| Formula | Symmetry | Theory | Formation energy [eV/atom] |
|---|---|---|---|
| Hf3N7RuZr3 | I4mm | PET-OMAD-S (machine-learned potential) | -1.62 |
| GeSb4Si2 | P21/m | PET-OMAD-S (machine-learned potential) | 0.34 |